formula & case & method & net Bader charge of the reacting W atom at the TS [e] & net Bader charge of the reacting Hf atom at the TS [e] & net Bader charge of the reacting Cl atom at the TS [e] \\
\hline
bare W(110) & reaction HfCl4 → HfCl3* + Cl* at a full inhibitor layer of tris(dimethylamino)(methyl)silane (bound by SiMe(NMe2)3 → SiC5H15N2* + C2H6N*; 1.3 per nm²), less one molecule per cell,, 1.48 nm² cell & r²SCAN+rVV10 & 0.11 & 1.85 & -0.67 \\